Computed values

Y/Ta co-substituted Pca2₁ HfO2 (Y on 12.5% of cation sites, Ta on 12.5% of cation sites), stress-free, one quasi-random Hf24Y4Ta4O64 cell, single domain, axis 1 the long one and 3 along the polarization as counted from fluorite | DFT (PBEsol) (remark: not checked against measurements) | piezoelectric coefficient e33 -1.45 C/m² | piezoelectric coefficient e31 -1.72 C/m² | piezoelectric coefficient e32 -1.43 C/m² | piezoelectric coefficient e15 -0.25 C/m² | piezoelectric coefficient e24 0.74 C/m²
Sc-doped wurtzite GaN with Sc on 37.5% of cation sites, stress-free, one quasi-random Ga30Sc18N48 cell, single domain | DFT-LDA (remark: not checked against measurements) | piezoelectric coefficient e33 1.94 C/m² | piezoelectric coefficient e31 -0.59 C/m² | piezoelectric coefficient e15 -0.27 C/m² | thin-film piezoelectric stress constant e31,f (clamped) -1.81 C/m²
polar o-HfO2 with 6.25% of the cations replaced by Ba and 3.12% of the O sites left vacant as compensation, stress-free, one quasi-random Hf30Ba2O62 cell, single domain, axis 1 the long one and 3 along the polarization as counted from fluorite | DFT (PBEsol) (remark: not checked against measurements) | piezoelectric coefficient e33 -1.43 C/m² | piezoelectric coefficient e31 -1.56 C/m² | piezoelectric coefficient e32 -1.76 C/m² | piezoelectric coefficient e15 -0.33 C/m² | piezoelectric coefficient e24 0.46 C/m²
wurtzite-type Al0.75Sc0.25N containing Ti at 12.5% of cation sites and charge-balancing cation vacancies at 4.17% of cation sites, stress-free, one quasi-random Al28Sc12Ti6N48 cell, single domain | DFT (PBEsol) (remark: not checked against measurements; functionals disagree widely) | piezoelectric coefficient e33 4.34 C/m²
layer-ordered wurtzite AlN with Sc on 50% of cation sites, all in every second (0001) cation layer, stress-free, Al24Sc24N48 cell, single domain | HSE06 hybrid DFT (remark: functionals disagree widely) | piezoelectric coefficient e33 1.95 C/m²
B-doped wurtzite AlN with B on 16.7% of cation sites, (0001) film at +1% biaxial strain, one quasi-random Al40B8N48 cell, single domain | r²SCAN+rVV10 (remark: not checked against measurements) | piezoelectric coefficient e33 1.51 C/m² | piezoelectric coefficient e31 -0.40 C/m² | piezoelectric coefficient e15 0.01 C/m² | thin-film piezoelectric stress constant e31,f (clamped) -0.87 C/m²
wurtzite-type AlN with zinc substituted on 16.7% and titanium on 16.7% of the cation sites, (0001) film at +1% biaxial strain, one quasi-random Al32Zn8Ti8N48 cell, single domain | DFT-LDA (remark: not checked against measurements) | piezoelectric coefficient e33 2.15 C/m² | piezoelectric coefficient e31 -0.56 C/m² | piezoelectric coefficient e15 -0.22 C/m² | thin-film piezoelectric stress constant e31,f (clamped) -1.64 C/m²
GaN in the B4 (wurtzite) structure, (0001) film at -3% biaxial strain, single domain | DFT (PBEsol) (remark: not checked against measurements) | piezoelectric coefficient e33 0.46 C/m² | piezoelectric coefficient e31 -0.72 C/m² | piezoelectric coefficient e15 -0.45 C/m² | thin-film piezoelectric stress constant e31,f (clamped) -0.83 C/m²
wurtzite Ga0.75Sc0.25N with Lu on 2.08% of the cation sites, stress-free, one quasi-random Ga35Sc12LuN48 cell, single domain | r²SCAN+rVV10 (remark: not checked against measurements) | piezoelectric coefficient e33 1.57 C/m² | piezoelectric coefficient e31 -0.53 C/m² | piezoelectric coefficient e15 -0.28 C/m² | thin-film piezoelectric stress constant e31,f (clamped) -1.26 C/m²
w-AlN with 12.5% of the cation sites occupied by Mg and 12.5% by Hf (dopants in fully substituted c-axis columns), stress-free, Al36Mg6Hf6N48 cell, single domain | r²SCAN+rVV10 (remark: not checked against measurements) | piezoelectric coefficient e33 2.05 C/m² | piezoelectric coefficient e31 -0.72 C/m² | piezoelectric coefficient e15 -0.27 C/m² | thin-film piezoelectric stress constant e31,f (clamped) -1.55 C/m²
wurtzite-type AlN with lithium substituted on 12.5% and silicon on 25% of the cation sites, stress-free, one quasi-random Al30Si12Li6N48 cell, single domain | r2SCAN meta-GGA (remark: not checked against measurements) | piezoelectric coefficient e33 1.41 C/m² | piezoelectric coefficient e31 -0.47 C/m² | piezoelectric coefficient e15 -0.24 C/m² | thin-film piezoelectric stress constant e31,f (clamped) -0.85 C/m²
wurtzite AlN with Gd on 41.7% of the cation sites, stress-free, one quasi-random Al28Gd20N48 cell, single domain | r2SCAN meta-GGA (remark: not checked against measurements) | piezoelectric coefficient e33 1.84 C/m² | piezoelectric coefficient e31 -0.67 C/m² | piezoelectric coefficient e15 -0.42 C/m² | thin-film piezoelectric stress constant e31,f (clamped) -1.68 C/m²
wurtzite ZnO doped with Mg (50% of all cation sites), with the dopants filling adjacent c-planes in sequence, stress-free, Zn24Mg24O48 cell, single domain | r2SCAN meta-GGA (remark: not checked against measurements) | piezoelectric coefficient e33 1.51 C/m² | piezoelectric coefficient e31 -0.62 C/m² | piezoelectric coefficient e15 -0.45 C/m² | thin-film piezoelectric stress constant e31,f (clamped) -1.47 C/m²
polar o-phase of Hf0.5Zr0.5O2 (Pca2₁), (101) film at -1% biaxial strain, one quasi-random Hf16Zr16O64 cell, single domain, axis 1 the long one and 3 along the polarization as counted from fluorite | r²SCAN+rVV10 (remark: not checked against measurements) | piezoelectric coefficient e33 -1.65 C/m² | piezoelectric coefficient e31 -1.49 C/m² | piezoelectric coefficient e32 -1.80 C/m² | piezoelectric coefficient e15 -0.23 C/m² | piezoelectric coefficient e24 0.67 C/m²
polar orthorhombic (Pca21) HfO2 with Gd on 12.5% of the cation sites, Ti on 6.25% of the cation sites and compensating vacancies on 3.12% of the O sites, stress-free, one quasi-random Hf26Gd4Ti2O62 cell, single domain, axis 1 the long one and 3 along the polarization as counted from fluorite | HSE06 hybrid DFT (remark: not checked against measurements; the polar phase is strongly distorted) | piezoelectric coefficient e33 -0.64 C/m² | piezoelectric coefficient e31 -0.86 C/m² | piezoelectric coefficient e32 -0.57 C/m² | piezoelectric coefficient e15 0.01 C/m² | piezoelectric coefficient e24 0.58 C/m²
wurtzite-type GaN with lithium substituted on 4.17% and zirconium on 8.33% of the cation sites, stress-free, one quasi-random Ga42Zr4Li2N48 cell, single domain | r2SCAN meta-GGA (remark: not checked against measurements) | piezoelectric coefficient e33 1.01 C/m² | piezoelectric coefficient e31 -0.44 C/m² | piezoelectric coefficient e15 -0.27 C/m² | thin-film piezoelectric stress constant e31,f (clamped) -0.75 C/m²